Calculated properties

[optPBE-vdW] MoCoIr2 [P4/mmm]: DOS near EF (about ±0.4 eV) = 1.053 states/eV per atom
[r²SCAN] InCu5 [P-62m]: DOS near EF (about ±0.4 eV) = 0.283 states/eV per atom
[LDA] 1T-PtSe2 [P-3m1] (remark: doubtful: it relaxed to a cell whose proportions differ from the given one's by over 8%): DOS near EF (about ±0.4 eV) = 0.293 states/eV per atom
[LDA] Fe2CoMn [P4/mmm], 1 + 1 superlattice: DOS near EF (about ±0.4 eV) = 1.327 states/eV per atom, spin polarization P close to the Fermi level = 2.13 %, largest atomic spin magnetic moment = 2.139 Bohr magnetons